Computed values

crystal  symmetry  system  functional  remark  result
zinc-blende GaAs  F-43m  oxygen substituting for arsenic  r²SCAN  -  unpaired-spin count for q = +1 0.0; unpaired-spin count for q = 0 1; unpaired-spin count for q = -1 0.0; μ_O in the PAW sphere at defect charge state q = 0 0.06 μB
F_O in amorphous In-Ga-Zn-O (In:Ga:Zn = 1:1:2)  -  at an O site originally bonded to Zn at 1.93 Å, Zn at 2.01 Å, In at 2.08 Å, Zn at 2.11 Å, Fermi level at the conduction band minimum, against ½F2 and ½O2  DD-PBE0  a learned potential made the glass; not checked against measurements; one site in one model  defect formation energy, q = +1 -0.48 eV; defect formation energy, q = -1 -0.69 eV
hydroxylated monoclinic ZrO2(-111), with 4.5 bridging OH per nm²  -  MoO2Cl2 adsorbed on a full inhibitor layer of (dimethylamino)trimethylsilane (bound by SiMe3(NMe2) + H* → SiC3H9* + C2H7N; 3.0 per nm²), 1.33 nm² cell, gas at 10 Pa  transition-state theory on r2SCAN+rVV10  not checked against measurements; with estimated vibrations  log10(θ) at adsorption-desorption equilibrium for the intact molecule, 400 °C, reactions ignored -11.2
wurtzite Al0.67Sc0.33N with Ge on 18.8% of the cation sites and compensating vacancies on 6.25% of the cation sites  -  stress-free, one quasi-random Al20Sc16Ge9N48 cell, single domain  r²SCAN  not checked against measurements  piezoelectric tensor element e33 2.48 C/m2; piezoelectric tensor element e31 -0.46 C/m2; piezoelectric tensor element e15 -0.20 C/m2; e31,f -1.87 C/m2
amorphous TiO2 with 4.1 OH per nm²  -  reaction Ru(acac)3 → Ru(acac)2* + acac* (Ru(acac)3 = tris(acetylacetonato)ruthenium), 1.46 nm² cell  HSE06-D3(BJ)//r2SCAN+rVV10  not checked against measurements; one patch of a glass that a learned potential made  ΔE, separated reactants → adsorbed products -1.10 eV
bare (-111)-oriented monoclinic HfO2 surface  -  ordered monolayer of the thiol C18H38S (R-SH → RS* + H*, R = octadecyl, H* on a surface anion)  r2SCAN+rVV10 on rev-vdW-DF2 geometries  not checked against measurements; a small difference, which magnifies errors; at one density or more, protons moved, so the layer isn't quite the equation's product  reaction energy ΔE_r per molecule inserted into the monolayer (from 2.29 to 4.58 molecules/nm², negative if downhill) -2.3 eV
OH-terminated α-Al2O3(0001) with 15.3 bridging OH nm⁻²  -  gain peak (mostly the O-H stretch of hydrogen-bonded OH bonded to two Al; the lower in wavenumber of 2 such) in the infrared difference spectrum (after less before, reacting groups only, field normal to the surface, 20 cm-1 line width) of the step O-H* + O-MoF5* → (O)2MoF4* + HF (earlier: MoF6 binds at O-H and loses F as HF), 1.4 nm² cell  r2SCAN+rVV10  not checked against measurements; the product may have lower forms  per-cell gain in infrared absorption intensity, given as that of one equally tall line 48 km/mol
amorphous SiO2 with 4.1 OH per nm²  -  O atom (in a molecule with no bond to the surface; bonded to C; accepting 2 H bonds from O) of intact adsorbed hexafluoroacetylacetone (enol), coverage 0.69 per nm²  PBEsol ΔSCF on r2SCAN+rVV10 geometries  not checked against measurements; one small patch, and a learned potential made the glass; the surface is metastable, as it has a lower form  core-level O 1s binding-energy shift (relative to O bonded to C in gaseous Hhfac) -0.47 eV
O-terminated TiN(111) with 1 ML O on the sites of the next N layer and H on 1/3 of the O atoms  -  reaction O-H* + Ru(tmm)(CO)3 → O-Ru(CO)3(tmm·H)* (Ru(tmm)(CO)3 = tricarbonyl(trimethylenemethane)ruthenium), 0.93 nm² cell  RPBE//r2SCAN+rVV10  not checked against measurements  ΔE, separated reactants → adsorbed products 0.97 eV
gas-phase reaction Re(SiH3)(CO)5 → Re(CO)5 + SiH3  -  -  ωB97M-V//PBE0-D3(BJ)  not checked against measurements  bond dissociation energy at 298 K (as an enthalpy) 296.7 kJ/mol; Δ_rG (298 K, 1 bar) 247 kJ/mol; Δ_rG (500 K, 1 bar) 212 kJ/mol; Δ_rG (700 K, 1 bar) 177 kJ/mol
hexagonal La2O3  P-3m1  tungsten substituting for lanthanum  DD-RSH-CAM  -  full width at half maximum of the emission band at 300 K for hole capture at charge +2 0.76 eV
heavily doped InAs (F-43m) with 3.7% substitution of In by Zn ([Zn] = 6.6×10²⁰ cm⁻³)  -  periodic array of neutral dopants, at the undoped r2SCAN+rVV10 lattice, no spin-orbit coupling  HSE06 on r2SCAN geometries  not checked against measurements  Fermi velocity relative to that of the undoped band, corrected for supercell zone folding 1; spectral weight of the band crossing E_F after unfolding 99 %; Zn-projected weight of the band at E_F 1.4 %; contribution of the replaced host atom to the band at the Fermi surface before doping 1.0 %
NiSi  Pnma  vacancy-mediated migration of molybdenum, on Ni's site, paired with a vacancy of Ni, axes b < a < c, rich limits set by the pure elements or spontaneous vacancies, ignoring other compounds  optB86b-vdW on r2SCAN geometries  the same calculation in r2SCAN missed its lab check; diffusion in real samples may be far faster  diffusion activation energy at the equilibrium vacancy concentration under Ni-rich conditions 3.75 eV; diffusion activation energy at the equilibrium vacancy concentration under Si-rich conditions 2.77 eV
second intermediate in the aqueous cleavage of the Si-O bond of SiF3-OH by H3PO4  -  3 further explicit waters, etchant at 1 mol/L, associative path; at this point: adduct  B3LYP-D4/C-PCM  -  d(Si–O) for the bond to the leaving group 1.728 Å
amorphous Ga-Zn oxide (Ga:Zn = 1:2)  -  H atom (neighbours Zn at 1.72 Å (which has 5 O), Ga at 1.95 Å (4 O); nearest O at 2.28 and 2.29 Å) with the most spin in its sphere at interstitial H (charge 0; as H on metal; nearest metals Zn at 1.7 Å, Ga at 1.9 Å, Ga at 2.7 Å, Zn at 2.9 Å and Ga at 2.9 Å)  LAK on r2SCAN geometries  a learned potential made the glass; the structure isn't a minimum in HSE06; this form is never the stable one in HSE06  isotropic ¹H HFCC 863 MHz; principal hyperfine parameter A_ii of ¹H (smallest in magnitude) 859 MHz; principal hyperfine parameter A_ii of ¹H (second largest in magnitude) 863 MHz; ¹H HFCC (largest-magnitude principal component) 866 MHz
2H-MoTe2  P63/mmc  interstitial Cl  r2SCAN+rVV10 with HSE06 band edges  a lower state may be missing  trap level E_t − E_v (1+/1−) 0.38 eV; trap depth E_c − E_t (1+/1−) 0.81 eV